r2SCAN+D3(BJ) predicts that monoclinic NbSeS (space group Pm, monoclinic) (remark: doubtful: the cell and its end members may not have kept one structure) has a mixing enthalpy with respect to R3m NbSe2 and R3m NbS2 of -2.079 meV atom⁻¹.